Simulation summary

[HISS] LaCuHgAu (Amm2), 1 + 1 superlattice: density of states within about 0.4 eV of the Fermi level = 0.480 states/eV per atom
[r²SCAN] Hf2RhAu3 (P4mm): density of states within about 0.4 eV of the Fermi level = 0.402 states/eV per atom
[OFR2] Zr4S4Se3Te (P3m1): density of states within about 0.4 eV of the Fermi level = 0.230 states/eV per atom
[PBEsol] Y6Ga2CN (P4/mmm), periodic 2/2 multilayer: density of states within about 0.4 eV of the Fermi level = 0.338 states/eV per atom
[PBEsol] Nb5V5Cr2 (Pmmm), periodic 1/1 multilayer: density of states within about 0.4 eV of the Fermi level = 1.320 states/eV per atom
[HSE06] MnCoN2 (P-4m2), periodic 1/1 multilayer: density of states within about 0.4 eV of the Fermi level = 0.306 states/eV per atom
[r²SCAN] Mn2FeIr2CoAlGa (Pmm2), periodic 1/1 multilayer (remark: doubtful: the cells may differ in a second way, such as a distortion that only some of them made, so their differences needn't come from the stated change): density of states within about 0.4 eV of the Fermi level = 0.491 states/eV per atom, spin polarisation near the Fermi level = 6.92 %
[r²SCAN] Cu3FeSe4 (P-43m): density of states within about 0.4 eV of the Fermi level = 0.476 states/eV per atom, spin polarisation near the Fermi level = 61.87 %, shear modulus (Hill average) = 17.60 GPa, Young's modulus (Hill average) = 45.13 GPa, elastic constant C11 = 58.57 GPa, elastic constant C12 = 22.50 GPa
[PBEsol] Ni2Sn2Al (P-3m1): density of states within about 0.4 eV of the Fermi level = 0.493 states/eV per atom, highest zone-centre vibration of the computed cell = 270.5 cm⁻¹
[r²SCAN] AgAuIn4 (P4/nbm), 1 + 1 superlattice (remark: doubtful): density of states within about 0.4 eV of the Fermi level = 0.333 states/eV per atom
[TM] Ti6ZnSn (P4/mmm), periodic 2/2 multilayer: density of states within about 0.4 eV of the Fermi level = 1.316 states/eV per atom
[LDA+SOC] W3Au (Pm-3n): density of states within about 0.4 eV of the Fermi level = 0.719 states/eV per atom